Sc₂Y₂BBr₅ [C2/m], neutral Sc-on-Y antisite (ScY), 30-atom cell / r2SCAN / density of electronic states g(E) within roughly 0.4 eV on either side of the Fermi level: 0.390 states/eV per atom
Ni₈Zr₃Mg [Cm] / r2SCAN / density of electronic states g(E) within roughly 0.4 eV on either side of the Fermi level: 0.738 states/eV per atom
GaV₂Ta [P4/mmm], Sn dopant on a Ga site (Sn(Ga)), 12.5% Sn / HSE06 / density of electronic states g(E) within roughly 0.4 eV on either side of the Fermi level: 0.598 states/eV per atom
NiRb₂Br₄Cl₂ [I4/mmm], Co dopant on a Ni site (CoNi), 1 in 4 / PBEsol (remark: doubtful: the moment doesn't fit the electron count, so bands are partly filled on this k-mesh) / density of electronic states g(E) within roughly 0.4 eV on either side of the Fermi level: 0.462 states/eV per atom / spin polarization near E_F: -16.02 % / cell spin magnetic moment: 0.567 μ_B / largest single-site spin moment (m_max): 0.463 μ_B
ZnCoZr₂ [P4/mmm], neutral Zn-on-Co antisite (ZnCo), 32-atom cell / r2SCAN / density of electronic states g(E) within roughly 0.4 eV on either side of the Fermi level: 0.631 states/eV per atom / spin polarization near E_F: 5.55 % / cell spin magnetic moment: 2.014 μ_B / largest single-site spin moment (m_max): 1.661 μ_B
Mo₃TiN₄ [P6₃/mmc], C dopant on a N site (CN) (next to 6 Mo), 12.5% C / r2SCAN+D3(BJ) / density of electronic states g(E) within roughly 0.4 eV on either side of the Fermi level: 0.406 states/eV per atom
WMoRh₂O₁₀ [Pmm2] / HSE06 / density of electronic states g(E) within roughly 0.4 eV on either side of the Fermi level: 0.095 states/eV per atom / spin polarization near E_F: -55.22 % / largest single-site spin moment (m_max): 0.599 μ_B
RhSnPb [Ima2] / rev-vdW-DF2 / density of electronic states g(E) within roughly 0.4 eV on either side of the Fermi level: 0.494 states/eV per atom